Crystal & Symmetry & System & experiment & Theory & Remark & Result \\
\hline
CH7P7S4 & Pc & - & - & r2SCAN+D3(BJ) & - & direction-averaged hole mass m_h (harmonic mean) 2.801 m0 \\
C4H5IN2O & P-1 & - & - & rVV10 & - & direction-averaged hole mass m_h (harmonic mean) 2.995 m0 \\
brookite titania & - & - & TiO2 (anatase, I41/amd): hole mass 0.8 m_e & DFT (r2SCAN) & - & direction-averaged hole mass m_h (harmonic mean) 1.503 m0 \\
Be1 Cd5 S3 Se3 & P3m1 & - & - & r2SCAN+D3(BJ) & - & direction-averaged hole mass m_h (harmonic mean) 0.403 m0 \\
MgZn2InGaO6 & Pm & +0.5% biaxial strain in the (001) plane & - & DFT (PBEsol) & - & direction-averaged hole mass m_h (harmonic mean) 0.848 m0; total energy per atom referenced to zero strain 0.498 meV per atom; average in-plane stress (tensile positive) 1.444 GPa \\
C8H9NOSe & P-1 & pressurized to 1.5 GPa & - & rVV10 & - & direction-averaged hole mass m_h (harmonic mean) 3.365 m0 \\
F4 H1 Li5 & R-3m & (0001) in-plane biaxial strain of +1.5% & - & DFT (PBEsol) & - & direction-averaged hole mass m_h (harmonic mean) 1.522 m0; total energy per atom referenced to zero strain 1.713 meV per atom; average in-plane stress (tensile positive) 2.241 GPa \\
In2 O6 Sr3 & I4/mmm & - & - & DFT (r2SCAN) & - & direction-averaged hole mass m_h (harmonic mean) 0.875 m0 \\
Cd1 Mn3 O4 & R-3m & - & - & DFT (r2SCAN) & - & direction-averaged hole mass m_h (harmonic mean) 1.018 m0; Voigt–Reuss–Hill shear modulus 57.78 GPa; Young's modulus (Voigt–Reuss–Hill average) 154.8 GPa; C11 249.1 GPa; C12 125.5 GPa; C13 115.7 GPa \\
CsAlS2 & C2/c & - & - & DFT (PBEsol) & - & direction-averaged hole mass m_h (harmonic mean) 1.823 m0; Voigt–Reuss–Hill shear modulus 8.55 GPa; Young's modulus (Voigt–Reuss–Hill average) 21.94 GPa; Poisson's ratio (Hill) 0.284; aggregate compressional wave velocity V_P 3.025 km s⁻¹ \\
Pb3S2Te & Immm & - & - & r2SCAN-L & - & direction-averaged hole mass m_h (harmonic mean) 0.148 m0 \\
Li1 Na1 Nb2 Se4 & P-3m1 & - & - & DFT (PBEsol) & - & direction-averaged hole mass m_h (harmonic mean) 0.703 m0; Voigt–Reuss–Hill shear modulus 46.56 GPa; Young's modulus (Voigt–Reuss–Hill average) 114.5 GPa; C11 149.6 GPa; C12 41.05 GPa \\
Ag6 As1 O8 P1 & R3 & (10-10) in-plane biaxial strain of -3% & - & DFT (PBEsol) & doubtful: the cell isn't fully relaxed & direction-averaged hole mass m_h (harmonic mean) 2.378 m0; total energy per atom referenced to zero strain 3.543 meV per atom; average in-plane stress (tensile positive) -1.140 GPa \\
Al1 Mg2 Na1 S3 Se1 & Cm & (010) in-plane biaxial strain of +2% & - & GLLB-SC & doubtful & direction-averaged hole mass m_h (harmonic mean) 2.108 m0 \\
ordered PbS0.2Te0.8 & R-3m & (11-20) in-plane biaxial strain of +1.5% & - & DFT (r2SCAN) & - & direction-averaged hole mass m_h (harmonic mean) 0.149 m0; total energy per atom referenced to zero strain 3.692 meV per atom; average in-plane stress (tensile positive) 1.177 GPa \\
Al1 O2 S1 Y1 & P4mm & - & - & TASK & doubtful & direction-averaged hole mass m_h (harmonic mean) 0.892 m0 \\